Simulation summary

formula; symmetry; case; method; remark; result
2H-MoSe2; -; point defect Ru_{Mo}, growth conditions chosen to minimise the dopant's formation energy, chemical potentials of -1.64 eV (Ru) and -2.27 eV (Mo) referenced to the elements; r²SCAN+rVV10 with HSE06 band edges; not checked against measurements; "formation energy at the VBM for charge state +2 0.93 eV; formation energy at the VBM for charge state +1 1.09 eV; formation energy at the VBM for charge state 0 1.71 eV; formation energy at the VBM for charge state -1 2.91 eV; formation energy for EF in the middle of the band gap 1.71 eV"
clean W(110) surface; -; "reaction [C4H10N]* + MoCl5 → Cl* + [C4H10N]MoCl4* at a full inhibitor layer of butylamine (bound by BuNH2 → C4H10N* + ½ H2; 6.1 per nm²), less one molecule per cell,, in-plane cell area 1.48 nm²"; r²SCAN+rVV10; not checked against measurements; "E(adsorbed products) − E(separated reactants) -3.29 eV; reaction energy between isolated reactants and isolated products 0.05 eV"
In-Ga-Zn oxide (amorphous, 3:1:1 metal atomic ratio); -; "H atom (of a hydroxyl; nearest O at 0.997 and 1.75 Å; its O has Ga at 1.85 Å (which has 4 O), In at 2.10 Å (5 O)) at interstitial H (charge -1; as a hydroxyl; nearest metals Ga at 2.5 Å, In at 2.7 Å, In at 3.0 Å, In at 3.0 Å and In at 3.3 Å)"; HSE06 on r²SCAN geometries; "such values missed their lab check, which had only other elements; a learned potential made the glass; it may ionize in a larger cell; metals trap two of the electrons, and in HSE06 such forms are almost never as stable as charge +1; includes a lasting rearrangement of the glass"; "²H quadrupole coupling constant C_Q 0.201 MHz; EFG asymmetry parameter η 0.12"
Nb; Im-3m; vanadium at a substitutional site; PBEsol; it's magnetic in only some functionals; on-site magnetic moment of the V point defect, component along the net moment of the supercell 0.00 μ_B
a-Si3N4 slab terminated by NH2 (4.3 nm⁻²) and NH (4.3 nm⁻²); -; "bis(ethylcyclopentadienyl)ruthenium adsorbed on a full inhibitor layer of butylamine (bound by BuNH2 → C4H11N*; 1.7 per nm²), supercell area 1.16 nm², p_gas = 10 Pa"; transition-state theory on r²SCAN+rVV10; "not checked against measurements; one patch of a glass that a learned potential made; the reference layer relaxed to a lower form; the slab has a lower form; with estimated vibrations"; log10 θeq of the intact molecule at 250 °C, neglecting reactions -4.5
the gas-phase dissociative ionization e⁻ + GaMe(nBu) → GaMe⁺ + nBu + 2 e⁻; -; -; PBE0-D3(BJ)//ωB97X-D3(BJ); not checked against measurements; thermodynamic threshold (T = 0 K) 8.99 eV
bare α-Al2O3(0001); -; "Hf atom (in C9H24HfN3; bonded to 3 N, and to 3 O of the surface) of the adsorbed product of the step Hf(NEtMe)4 → Hf(NEtMe)3* + NEtMe*, coverage 0.73 per nm²"; PBEsol ΔSCF on r²SCAN+rVV10 geometries; "its lab check passed, but had no case like this; its calibration, in a metal, may not carry over; the product may have lower forms; less sure, as electrons probably drifted into a level that the hole pulls down; less sure for a transition metal in a compound"; hafnium 4f7/2 ionisation energy referred to the adsorbate-free surface's vacuum level after calibration against a single measured line 21.33 eV
amorphous Ta2O5 surface bearing 4.7 OH groups per nm²; -; "reaction O-H* + Ru(tmm)(CO)3 → O-Ru(CO)3(tmm·H)* (Ru(tmm)(CO)3 = tricarbonyl(trimethylenemethane)ruthenium) at a full inhibitor layer of trimethoxy(propyl)silane (bound by Si(nPr)(OMe)3 + H* → SiC5H13O2* + CH4O; 1.6 per nm²), supercell area 1.27 nm², p_gas = 10 Pa"; transition-state theory on rev-vdW-DF2//r²SCAN+rVV10; "not checked against measurements; a higher saddle may lie on the way; an unconfirmed saddle; one patch of a glass that a learned potential made; the product can fall back, so it assumes a further step that takes 1 s; the slab has a lower form; with estimated vibrations"; "base-10 logarithm of the per-site net rate in s⁻¹ at 150 °C, assuming no competing reactions -12.1; base-10 logarithm of the per-site net rate in s⁻¹ at 250 °C, assuming no competing reactions -11.4; base-10 logarithm of the per-site net rate in s⁻¹ at 350 °C, assuming no competing reactions -11.9"
clean Mo(110) surface; -; "reaction C6H9* + H2 → hexyne + H* at a full inhibitor layer of 3-hexyne (bound by hexyne → C6H9* + ½ H2; 3.3 per nm²), in-plane cell area 1.54 nm²"; optB88-vdW//r²SCAN+rVV10; "r2SCAN+rVV10 missed its lab check on layers' densities and losses; a lower path may exist; the reference surface relaxed to a lower form; the saddle covers only part of the step; the saddle may be that of another motion; the top comes before the co-reactant splits"; "activation energy from the adsorbed state 0.50 eV; ΔETS (vs. separated reactants) 0.49 eV"
formation of the Cl⁺ fragment ion from gaseous AuCl(PF3)⁺ by neutral loss of Au(PF3); -; -; ωB97M-V//ωB97X-D3(BJ); not checked against measurements; energy of dissociation at 0 K 7.31 eV
gaseous SeMe(NCO); -; -; PBE0-D3(BJ); -; "r(Se-C) between the central atom and the ligand 1.927 Å; r(Se-N) between the central atom and the ligand 1.837 Å; intrinsic atomic orbital partial charge on the central selenium 0.40 e; Bader charge of the central Se atom 0.56 e"
polar dissociation of an isolated Fe(CO)4(NH3) molecule to Fe(CO)3(NH3)⁻ and CO⁺ by electron impact; -; -; r²SCAN-D4//ωB97X-D3(BJ); "not checked against measurements; the double hybrid and the other functionals disagree"; thermodynamic threshold (T = 0 K) 14.30 eV
SrTiO3-based perovskite alloy with 2 La on the Sr sublattice and 2 Ga on the Ti sublattice per 8 formula units; -; one quasi-random cell, stress-free, space group Amm2, pseudocubic axes a ≤ b ≤ c, single domain at 0 K and fixed strain; r²SCAN+rVV10 with PBEsol's Born charges and ε∞; "this method missed its lab check; functionals disagree on whether it's polar; the cell is polar, so this may be a frozen ferroelectric's response; its symmetry isn't settled; omits the quantum motion that keeps real SrTiO3 non-polar"; "large-signal εr (E ∥ a, ±1 MV/cm) 145; electric-field-induced polarisation in the a direction at 1 MV/cm 12.71 μC/cm²; energy storage density at 1 MV/cm along the a axis 4.30 J/cm³"
aqueous cleavage of the Si-N bond of Si(OH)-NH at a corner of the cage Si4(NH)6, whose other corners bear H (a cluster model of silicon nitride) by water; -; pure water, 3 explicit water molecules added, direct reaction, no adduct formed; ωB97M-V/SMD//B3LYP-D4; "this method missed its lab check; ωB97M-V's Si-N barriers are far below those from measured etch rates"; "ΔE‡_elec(gas) contribution to ΔG‡ (25 °C) 20.2 kJ/mol; continuum solvation term of the activation Gibbs energy ΔG‡ at 25 °C -21.4 kJ/mol; ΔZPVE term in ΔG‡ (25 °C) 11.5 kJ/mol; thermal enthalpy term in the activation free energy at 25 °C -2.1 kJ/mol; entropic contribution (−TΔS‡) to the Gibbs free energy of activation at 25 °C 49.3 kJ/mol"
clean Pt(111) surface; -; "HfCl4 adsorbed on a full inhibitor layer of 3-hexyne (bound by hexyne → C6H9* + ½ H2; 3.0 per nm²), less one molecule per cell,, in-plane cell area 1.67 nm²"; rev-vdW-DF2//r²SCAN+rVV10; not checked against measurements; non-dissociative adsorption energy (negative if bound) -1.09 eV
oxygen vacancy near the Al2O3/Al0.25Ga0.75N(0001) interface; -; 0.8 Å into the amorphous Al2O3 from interface 1, the Ga face, (0001), of Al0.25Ga0.75N against Al2O3, total charge 0, reaction: the O vacancy + H2 → 2 H on its cations; r²SCAN; "one path at one site in one model; an end point may not be fully relaxed; the path dips below its end; the products have a lower arrangement; not checked against measurements"; formation energy of the final state from the neutral site and gas-phase H2 0.61 eV